Calculated properties

formula & system & functional & remark & intrinsic-atomic-orbital (IAO) charge of Hf (ground state) [e] \\
\hline
all-amorphous HfO$_{2}$-on-Al$_{2}$O$_{3}$ stack & Hf atom (bonded to 7 O at 2.05 to 2.37 Å; 2.9 Å from the defect's centre; 3.1 Å into the amorphous HfO2 from the interface) at an O vacancy (charge +1; spin moment 1 μB; 1.7 Å into the amorphous HfO2 from the interface) in a stack & HSE06 & one small model of the interface; includes a wider rearrangement of the stack; the carrier is trapped on other atoms nearby & 1.60 \\
monoclinic HfO2(001) on amorphous SiO2 & Hf atom (bonded to 5 O at 2.04 to 2.17 Å and 1 Si at 2.79 Å; 2.1 Å from the defect's centre; 1.2 Å into the monoclinic HfO2 from the interface) at an O vacancy (charge 0; 0.5 Å into the monoclinic HfO2 from the interface) in a stack & HSE06 & one small model of the interface & 1.40 \\
a-HfO$_{2}$ on monolayer MoS$_{2}$ & Hf atom (bonded to 5 O at 1.96 to 2.11 Å; 3.3 Å from the defect's centre; 2.1 Å into the amorphous HfO2 from the interface) at an O dangling bond (backed by one Hf) (charge +1; 2.4 Å into the amorphous HfO2 from the interface) in a stack & HSE06 on HSE06+D3(BJ) geometries & one small model of the interface; atoms move off their sites & 1.58 \\
HfO$_{2}$ film on the GaAs(110) substrate & Hf atom (bonded to 5 O at 2.01 to 2.35 Å and 2 As at 2.80 to 2.96 Å; 1.1 Å into the amorphous HfO2 from the interface) in a stack & HSE06 & one small model of the interface & 1.41 \\
orthorhombic-phase (100) Hf$_{0.5}$Zr$_{0.5}$O$_{2}$ on top of a-SiO$_{2}$ & Hf atom (bonded to 6 O at 1.99 to 2.30 Å and 1 Hf at 3.52 Å; 2.1 Å from the defect's centre; 4.0 Å into the orthorhombic Hf0.5Zr0.5O2 from the interface) at an O vacancy (charge -2; 5.7 Å into the orthorhombic Hf0.5Zr0.5O2 from the interface) in a stack & HSE06 & one small model of the interface; the alloy is an ordered stand-in & 1.24 \\
HfO2 on GaN(0001) & Hf atom (bonded to 4 O at 2.03 to 2.25 Å and 1 N at 2.21 Å; 1.1 Å into the amorphous HfO2 from the interface at the N face (000-1) of GaN) in a stack & HSE06 & one small model of the interface & 1.60 \\
amorphous HfO2 on amorphous InGaZnO4 & Hf atom (bonded to 4 O at 1.95 to 2.01 Å and 1 F at 2.30 Å; bonded to the added F; 1.4 Å into the amorphous HfO2 from the interface) at an O vacancy with added F (charge +1; 0.8 Å into the amorphous InGaZnO4 from the interface) in a stack & HSE06 & one small model of the interface; includes a wider rearrangement of the stack; atoms move off their sites & 1.57 \\